Formula & System & Theory & Remark & Result \\
\hline
nitrogen-on-oxygen substitutional defect in amorphous indium-gallium-zinc oxide (In:Ga:Zn molar ratio of 1:2:1) & at an O site with original bond lengths of 1.85 and 1.86 Å (Ga–O) and 2.22 Å (In–O) & HSE & a learned potential made the glass; not checked against measurements, and a related check on crystals missed; the RPA puts such levels lower in energy; one site in one model; includes a lasting rearrangement of the glass & charge-state transition level (-1/+1) under the CBM 0.96 eV \\
amorphous indium gallium zinc oxide (In:Ga:Zn = 3:1:1 in atomic ratio) with interstitial oxygen & site that forms a peroxide in charge state 0, with one O bonded to In at 2.23 and 2.26 Å and the other to In at 2.08 Å and Ga at 2.14 Å & r²SCAN & a learned potential made the glass; not checked against measurements, and a related check on crystals missed; the RPA puts such levels lower in energy; one site in one model & charge-state transition level (-2/0) under the CBM 0.07 eV \\
H interstitial in an amorphous In-Ga mixed oxide (In:Ga = 3:1 by moles of metal) & number of atoms: 180, sample index: 1 & HISS & a learned potential made the glass; not checked against measurements & position of the (+1/-1) defect level below the bottom of the conduction band (energetically most favourable site for each charge, hydride centres only at -1) -0.71 eV; CTL (+1/-1) depth from the CBM, most stable site at each charge -0.24 eV \\
N_O in a-InGaZnO$_4$ & O site, d(O–Ga) = 1.88, 1.96 Å, d(O–Zn) = 2.08 Å and d(O–In) = 2.28 Å in the defect-free cell & HSE06 (relaxed in HSE06) & a learned potential made the glass; not checked against measurements, and a related check on crystals missed; the RPA puts such levels lower in energy; one site in one model & charge-state transition level (-1/+1) under the CBM 0.76 eV \\
interstitial O$_2$ in amorphous In-Zn-O (In:Zn = 2:1) & averaged over void-adjacent sites & DD-PBE0 & a learned potential made the glass; not checked against measurements, and a related check on crystals missed & charge-state transition level (-2/0) under the CBM 0.74 eV; charge-state transition level (-1/0) under the CBM 0.92 eV; charge-state transition level (-2/-1) under the CBM 0.55 eV \\
substitutional N on the O site in amorphous In-Zn-O (In:Zn = 1:1) & O site, d(O–Zn) = 1.97, 1.98, 2.02 Å and d(O–In) = 2.21 Å in the defect-free cell & DD-PBE0 & a learned potential made the glass; not checked against measurements, and a related check on crystals missed; a single hole may be bound too weakly; one site in one model & charge-state transition level (0/+1) under the CBM 0.76 eV; charge-state transition level (-1/0) under the CBM 0.97 eV; charge-state transition level (0/+1) referenced to the VBM 1.77 eV; charge-state transition level (-1/0) referenced to the VBM 1.57 eV \\
nitrogen-on-oxygen substitutional defect in amorphous indium-gallium-zinc oxide (In:Ga:Zn molar ratio of 3:2:1) & oxygen site, original nearest neighbors: Ga 1.82 Å, Zn 1.88 Å, In 2.14 Å & HISS & a learned potential made the glass; not checked against measurements, and a related check on crystals missed; a single hole may be bound too weakly; one site in one model & charge-state transition level (0/+1) under the CBM 0.43 eV; charge-state transition level (-1/0) under the CBM 0.10 eV; charge-state transition level (0/+1) referenced to the VBM 2.95 eV; charge-state transition level (-1/0) referenced to the VBM 3.28 eV \\
N on O's site in amorphous In-Zn oxide (In:Zn = 1:3) & at an O site originally bonded to Zn at 1.93 Å, Zn at 1.96 Å, In at 2.17 Å, Zn at 2.19 Å & r²SCAN & a learned potential made the glass; not checked against measurements, and a related check on crystals missed; the RPA puts such levels lower in energy; one site in one model & charge-state transition level (-1/+1) under the CBM 0.25 eV \\
amorphous indium gallium zinc oxide (In:Ga:Zn = 10:1:1 in atomic ratio) with interstitial oxygen & peroxide dumbbell when relaxed at charge 0, O–In 2.23/2.25 Å at one end, O–Zn 1.97 Å and O–In 2.26/2.41 Å at the other & HSE & a learned potential made the glass; not checked against measurements, and a related check on crystals missed; the RPA puts such levels lower in energy; one site in one model & charge-state transition level (-2/0) under the CBM 0.38 eV \\
amorphous indium gallium zinc oxide (In:Ga:Zn = 2:3:1 in atomic ratio) with interstitial oxygen & where at net charge 0 the defect is a peroxide dumbbell, its two O ends bound to Ga at 1.93/1.96 Å and 2.00/2.07 Å respectively & HISS & a learned potential made the glass; not checked against measurements, and a related check on crystals missed; one site in one model; includes a lasting rearrangement of the glass & charge-state transition level (-2/0) under the CBM 1.30 eV; charge-state transition level (-2/0) referenced to the VBM 2.34 eV \\
N on O's site in amorphous In-Ga-Zn oxide (In:Ga:Zn = 1:4:1) & at an O site originally bonded to Ga at 1.81 Å, Ga at 1.87 Å, Zn at 1.94 Å & HSE & a learned potential made the glass; not checked against measurements, and a related check on crystals missed; a single hole may be bound too weakly; one site in one model & charge-state transition level (0/+1) under the CBM 1.21 eV; charge-state transition level (-1/0) under the CBM 1.07 eV; charge-state transition level (0/+1) referenced to the VBM 1.81 eV; charge-state transition level (-1/0) referenced to the VBM 1.95 eV \\
interstitial O in amorphous Ga2O3 & at a site where it rests at charge 0 as a peroxide ion, with O bonded to Ga at 1.89 Å, Ga at 2.02 Å, and O bonded to Ga at 1.88 Å, Ga at 2.05 Å & HISS & a learned potential made the glass; not checked against measurements, and a related check on crystals missed; one site in one model & charge-state transition level (-2/0) under the CBM 2.20 eV; charge-state transition level (-2/0) referenced to the VBM 2.28 eV \\
nitrogen-on-oxygen substitutional defect in amorphous indium-gallium-zinc oxide (In:Ga:Zn molar ratio of 4:1:1) & in place of an O atom that had three In nearest neighbors at 2.04, 2.09 and 2.12 Å & r²SCAN & a learned potential made the glass; not checked against measurements, and a related check on crystals missed; the RPA puts such levels lower in energy; one site in one model & charge-state transition level (-1/+1) under the CBM 0.18 eV \\
self-trapped holes (a peroxide at charge +2) in amorphous Ga-Zn oxide (Ga:Zn = 1:1) & on atoms within a few Å of an O site at the top of the valence band, originally bonded to Ga at 1.81 Å, Zn at 1.88 Å, Zn at 1.96 Å & r²SCAN & a learned potential made the glass; not checked against measurements, and a related check on crystals missed; one site in one model; includes a lasting rearrangement of the glass; the holes would rather be in the valence band & charge-state transition level (0/+2) under the CBM 2.08 eV; charge-state transition level (0/+2) referenced to the VBM -0.16 eV \\
interstitial O in amorphous In-Ga oxide (In:Ga = 1:1) & at a site where it rests at charge 0 as a peroxide ion, with O bonded to Ga at 1.93 Å, Ga at 1.94 Å, and O bonded to Ga at 1.98 Å, In at 2.15 Å & HISS & a learned potential made the glass; not checked against measurements, and a related check on crystals missed; one site in one model; includes a lasting rearrangement of the glass & charge-state transition level (-2/0) under the CBM 1.75 eV; charge-state transition level (-2/0) referenced to the VBM 2.04 eV \\
self-trapped holes (a peroxide at charge +2) in amorphous In-Ga oxide (In:Ga = 1:2) & on atoms within a few Å of an O site at the top of the valence band, originally bonded to Ga at 1.87 Å, In at 2.02 Å, In at 2.05 Å & HISS & a learned potential made the glass; not checked against measurements, and a related check on crystals missed; a single hole may be bound too weakly; one site in one model & charge-state transition level (+1/+2) under the CBM 1.19 eV; charge-state transition level (0/+1) under the CBM 2.71 eV; charge-state transition level (+1/+2) referenced to the VBM 2.53 eV; charge-state transition level (0/+1) referenced to the VBM 1.01 eV \\
O interstitial in an amorphous In-Ga mixed oxide (In:Ga = 1:5 by moles of metal) & site that forms a peroxide in charge state 0, with one O bonded to Ga at 2.00 and 2.02 Å and the other to Ga at 1.86 Å and In at 2.52 Å & DD-PBE0 & a learned potential made the glass; not checked against measurements, and a related check on crystals missed; one site in one model & charge-state transition level (-2/0) under the CBM 1.68 eV; charge-state transition level (-2/0) referenced to the VBM 2.74 eV \\
Cl on O's site in amorphous Ga-Zn oxide (Ga:Zn = 1:2) & at an O site originally bonded to Ga at 1.83 Å, Ga at 1.85 Å, Zn at 1.99 Å & DD-PBE0 & a learned potential made the glass; not checked against measurements; one site in one model; includes a lasting rearrangement of the glass & charge-state transition level (-1/+1) under the CBM -0.26 eV \\
amorphous indium gallium zinc oxide (In:Ga:Zn = 1:3:6 in atomic ratio) with interstitial oxygen & average over sites & HSE06 (relaxed in HSE06) & a learned potential made the glass; not checked against measurements, and a related check on crystals missed & charge-state transition level (-1/0) under the CBM 0.76 eV; charge-state transition level (-2/-1) under the CBM 1.64 eV; charge-state transition level (-2/0) referenced to the VBM 1.47 eV; charge-state transition level (-1/0) referenced to the VBM 1.91 eV; charge-state transition level (-2/-1) referenced to the VBM 1.03 eV \\
nitrogen-on-oxygen substitutional defect in amorphous indium-gallium-zinc oxide (In:Ga:Zn molar ratio of 3:1:2) & O site with bonds of 1.88 Å to Ga, 2.01 Å to Zn, and 2.10 and 2.16 Å to In before substitution & HSE06 (relaxed in HSE06) & a learned potential made the glass; not checked against measurements, and a related check on crystals missed; one site in one model; may include the glass's own relaxation & charge-state transition level (0/+1) under the CBM -0.25 eV; charge-state transition level (-1/0) under the CBM 1.15 eV; charge-state transition level (-1/+1) referenced to the VBM 1.75 eV; charge-state transition level (0/+1) referenced to the VBM 2.45 eV; charge-state transition level (-1/0) referenced to the VBM 1.05 eV \\
amorphous indium gallium zinc oxide (In:Ga:Zn = 1:1:4 in atomic ratio) with interstitial hydrogen & average over sites & r²SCAN & a learned potential made the glass; not checked against measurements; the RPA puts such levels lower in energy; some of its traps are shallow in r2SCAN, and may ionise in a larger cell & charge-state transition level (-1/+1) under the CBM -0.81 eV; depth of the ε(+1/-1) transition level below the CBM, after any downhill hop at each charge -0.82 eV \\
substitutional N on the O site in amorphous Ga-Zn-O (Ga:Zn = 5:1) & in place of an O atom that had three Ga nearest neighbors at 1.84, 1.92 and 1.96 Å & HSE06 (relaxed in HSE06) & a learned potential made the glass; not checked against measurements, and a related check on crystals missed; one site in one model & charge-state transition level (0/+1) under the CBM 1.89 eV; charge-state transition level (-1/0) under the CBM 1.34 eV; charge-state transition level (-1/+1) referenced to the VBM 2.05 eV; charge-state transition level (0/+1) referenced to the VBM 1.77 eV; charge-state transition level (-1/0) referenced to the VBM 2.32 eV \\
fluorine-on-oxygen substitutional defect in amorphous indium-gallium-zinc oxide (In:Ga:Zn molar ratio of 2:1:1) & at an O site with original Zn–O bonds of 1.91 and 1.95 Å and In–O bonds of 2.18 and 2.28 Å & HSE & a learned potential made the glass; not checked against measurements; one site in one model; includes a lasting rearrangement of the glass & charge-state transition level (-1/+1) under the CBM -1.11 eV \\
H interstitial in an amorphous Ga-Zn mixed oxide (Ga:Zn = 2:1 by moles of metal) & average over sites & DD-PBE0 & a learned potential made the glass; not checked against measurements & charge-state transition level (-1/+1) under the CBM 0.36 eV; depth of the ε(+1/-1) transition level below the CBM, after any downhill hop at each charge 0.34 eV; E$_{CBM}$ − ε(+1/-1) (hydride only for q = -1) 0.26 eV \\
F on O's site in amorphous In2O3 & mean over sites & HISS & a learned potential made the glass; not checked against measurements; some sites trap no further electrons; some of its traps are shallow in r2SCAN, and may ionise in a larger cell & charge-state transition level (-1/+1) under the CBM -0.94 eV \\
interstitial O$_2$ in amorphous In-Zn-O (In:Zn = 1:5) & void-adjacent site whose q = 0 configuration is triplet O$_2$ bound end-on to Zn, O–Zn = 2.27 Å, distal O not metal-bound & r²SCAN & a learned potential made the glass; not checked against measurements, and a related check on crystals missed; one site in one model & charge-state transition level (-2/0) under the CBM 0.62 eV; charge-state transition level (-1/0) under the CBM 0.59 eV; charge-state transition level (-2/-1) under the CBM 0.65 eV \\
N on O's site in amorphous In-Ga oxide (In:Ga = 2:1) & at an O site originally bonded to In at 2.12 Å, In at 2.15 Å, In at 2.24 Å, In at 2.26 Å & DD-PBE0 & a learned potential made the glass; not checked against measurements, and a related check on crystals missed; one site in one model & charge-state transition level (-1/+1) under the CBM 0.69 eV; charge-state transition level (-1/+1) referenced to the VBM 2.47 eV \\
interstitial O$_2$ molecule in amorphous In-Ga-Zn oxide (In:Ga:Zn = 5:1:3) & site bordering a void, geometry at charge 0: spin-triplet O$_2$, both O atoms without metal bonds & HISS & a learned potential made the glass; not checked against measurements, and a related check on crystals missed; one site in one model & charge-state transition level (-1/0) under the CBM 0.85 eV \\
substitutional F on the O site in amorphous Ga-Zn-O (Ga:Zn = 1:5) & O site originally coordinated by Ga (1.84 Å) and three Zn (1.96, 2.06 and 2.15 Å) & HSE & a learned potential made the glass; not checked against measurements; one site in one model; the ion has left its site, so it's more like an interstitial near a neutral vacancy & charge-state transition level (-1/+1) under the CBM -0.11 eV \\
indium adatom on free-standing monolayer hexagonal BN & - & r2SCAN+rVV10 + spin-orbit coupling & the conduction band edge is a weakly bound state; such values missed their lab check & charge-state transition level (0/+1) under the CBM 3.33 eV \\
amorphous indium gallium zinc oxide (In:Ga:Zn = 4:2:3 in atomic ratio) with interstitial oxygen & at a site where it rests at charge 0 as a peroxide ion, with O bonded to Zn at 1.91 Å, Zn at 2.05 Å, and O bonded to In at 2.13 Å, In at 2.28 Å, In at 2.52 Å & HSE06 (relaxed in HSE06) & a learned potential made the glass; not checked against measurements, and a related check on crystals missed; one site in one model & charge-state transition level (-1/0) under the CBM -0.45 eV; charge-state transition level (-2/-1) under the CBM 1.08 eV; charge-state transition level (-2/0) referenced to the VBM 1.82 eV; charge-state transition level (-1/0) referenced to the VBM 2.59 eV; charge-state transition level (-2/-1) referenced to the VBM 1.06 eV \\
substitutional N on the O site in amorphous In-Zn-O (In:Zn = 5:1) & oxygen position formerly bound to one zinc (1.90 Å) and two indium atoms (2.09, 2.22 Å) & r²SCAN & a learned potential made the glass; not checked against measurements, and a related check on crystals missed; a single hole may be bound too weakly; one site in one model & charge-state transition level (-1/0) under the CBM -0.65 eV; charge-state transition level (-1/0) referenced to the VBM 1.67 eV \\